- triclinic C₂₀H₁₆O₂ (space group P-1, #2): r2SCAN+rVV10 V/N 8.9 Å3/atom
- Nb2CoGa3 (space group P63/mmc): r²SCAN orbital-resolved DOS at E_F for Nb 4d (eV⁻¹ per Nb atom) 0.65, orbital-resolved DOS at E_F for Co 3d (eV⁻¹ per Co atom) 0.97, orbital-resolved DOS at E_F for Ga 4s (eV⁻¹ per Ga atom) 0.008, orbital-resolved DOS at E_F for Ga 4p (eV⁻¹ per Ga atom) 0.093
- orthorhombic Ru₂P (space group Pnma, #62): r²SCAN absorption cross section per unit volume of a small sphere in water from 400 to 700 nm 12 μm²/μm³, absorption cross section per unit volume of a small sphere in water from 700 to 1350 nm 3.5 μm²/μm³
- monoclinic Ti₈Mo₂Mn (space group C2/m, #12): r²SCAN plasma energy ħω_p 2.04 eV, rms band velocity at the Fermi level 1.60 ×10⁵ m/s, product of resistivity and mean free path 20.5 ×10⁻¹⁶ Ω m², minimum plasma frequency 1.81 eV, maximum plasma frequency 2.15 eV, figure of merit ρλ along the optimal transport axis 18.6 ×10⁻¹⁶ Ω m²
- orthorhombic RhF₆: r2SCAN+rVV10 average net Bader charge per Rh atom 2.48 e, average net Bader charge per F atom -0.41 e
- tetragonal BaCaF (space group P4/nmm, #129): r2SCAN+rVV10 plasma energy ħω_p 1.19 eV, rms band velocity at the Fermi level 2.61 ×10⁵ m/s, product of resistivity and mean free path 96.3 ×10⁻¹⁶ Ω m², minimum plasma frequency 0.04 eV, maximum plasma frequency 1.46 eV, figure of merit ρλ along the optimal transport axis 64.2 ×10⁻¹⁶ Ω m²
- triclinic Ba₂InTe₄ (space group P-1, #2): r2SCAN+rVV10 electron effective mass along the a axis 0.21 mₑ, electron effective mass at 4° from the c axis 8.8 mₑ, electron effective mass m* along a direction tilted 4° from the reciprocal axis b* 28 mₑ
- monoclinic Bi₃ScTi₃O₁₂ (space group Pc, #7): r²SCAN elastic stiffness C11 133 GPa, elastic stiffness C12 80.5 GPa, elastic stiffness C13 59.9 GPa, elastic stiffness C22 246 GPa, elastic stiffness C23 50.3 GPa, elastic stiffness C33 189 GPa
- NpNbO4 (space group C2/c): HSE computed min. direct gap 1.76 eV
- tetragonal YAuSe₂ (space group P-42₁m, #113): r²SCAN computed band gap E_g 0.67 eV
- orthorhombic Cs₇TaO₆ (space group Ibam, #72): r2SCAN+rVV10 energy above the ground-state hull 0.0 meV atom⁻¹, E_coh per atom 4.14 eV per atom, crystallographic density D_x 5.27 g/cc, formation energy per atom including spin-orbit coupling -1.936 eV per atom
- Ga4Sb3As (space group I-42m): r2SCAN+rVV10 ΔE(VB1–VB2) 0.00 eV
- orthorhombic LaMg₆Ni₆ (space group Immm, #71): r²SCAN real part ε_1 of the complex permittivity for 633 nm light -10, imaginary dielectric function ε_2(633 nm) 16
- monoclinic LiAsI₄ (space group C2/c, #15): r2SCAN+rVV10 number of 4s electrons per arsenic atom in filled states 2.0, occupied As 4s band center relative to the valence band maximum -10.07 eV, number of 4p electrons per arsenic atom in filled states 2.7, number of 5p electrons per iodine atom in filled states 5.3, occupied I 5p band center relative to the valence band maximum -1.54 eV
- tetragonal Ca₂Au₄Zn₃In (space group P-4m2, #115): r²SCAN plasma energy ħω_p 5.17 eV, rms band velocity at the Fermi level 7.11 ×10⁵ m/s, product of resistivity and mean free path 14.2 ×10⁻¹⁶ Ω m², minimum plasma frequency 3.52 eV, maximum plasma frequency 5.83 eV, figure of merit ρλ along the optimal transport axis 11.3 ×10⁻¹⁶ Ω m²
- tetragonal Pd₅Au₂Sn (space group I4/mmm, #139): r²SCAN absorption cross section per unit volume of a small sphere in water from 400 to 700 nm 18 μm²/μm³, absorption cross section per unit volume of a small sphere in water from 700 to 1350 nm 3.6 μm²/μm³